First-principles data

| formula | space group | case | method | remark | result |
|---|---|---|---|---|---|
| amorphous indium gallium zinc oxide with an atomic ratio of In:Ga:Zn = 1:4:1 | - | O atom (bonded to 3 Ga; 3.54 Å from the defect) at an O vacancy (charge 0; the missing O was bonded to 2 Ga and 1 Zn; nearest metals Zn at 1.3 Å, Ga at 1.5 Å, Ga at 2.9 Å, Ga at 3.2 Å and Ga at 3.3 Å) | LAK on r2SCAN geometries | such values missed their lab check; a learned potential made the glass | C_Q (e²qQ/h) of ¹⁷O 4.86 MHz |
| bare wurtzite ZnO(101̄0) surface | - | surface O atom (bonded to 4 Zn; 0.2 Å below the adsorbate-free surface's top heavy atom; one of 2 alike) beside reacted MoO2Cl2 (split into ClMoO2 (on O and Zn) and Cl (on Zn)), surface coverage 0.75 nm⁻² | r2SCAN+rVV10 | other products may be lower | d_min(O–Zn) 1.93 Å; longest O-Zn bond distance 2.06 Å |
| amorphous AlOF | - | ligand transfer F* + SiBr4 → Br* + SiFBr3, which hands Br to a top Al atom (originally bonded to 4 F and 2 O), 1.39 nm² cell | transition-state theory on rev-vdW-DF2//r2SCAN+rVV10 | r2SCAN+rVV10 missed its lab check on barriers; a lower path may exist; one site of one small amorphous model; the barrier may be largely the molecule's release from another site; the starting site has a lower form | log10 of the rate of passing over the activation barrier in s⁻¹ per available site, gas reactant at 1 Torr, 150 °C -11.1; log10 of the rate of passing over the activation barrier in s⁻¹ per available site, gas reactant at 1 Torr, 250 °C -9.0; log10 of the rate of passing over the activation barrier in s⁻¹ per available site, gas reactant at 1 Torr, 350 °C -7.5; base-10 logarithm of the forward rate constant in s⁻¹ at 150 °C, with the adsorbed state as the initial state -4.9; base-10 logarithm of the forward rate constant in s⁻¹ at 250 °C, with the adsorbed state as the initial state -1.7; base-10 logarithm of the forward rate constant in s⁻¹ at 350 °C, with the adsorbed state as the initial state 0.5 |
| diamond-cubic Ge | Fd-3m | Al on Ge's site next to S on Ge's site, at the measured lattice, charge 0, spin 1/2, about C3v symmetry, nucleus: Ge with 3 Ge at 2.45 to 2.46 Å and 1 S at 2.51 Å, with the most spin, mean of 3 alike | PBEsol on HSE06 geometries | the cell is far too small for this state; sensitive to the k-mesh; the isotropic part lacks core polarization | a_iso(⁷³Ge) -35.3 MHz; ⁷³Ge axial hyperfine parameter b (defined by A∥ = a + 2b) -3.84 MHz |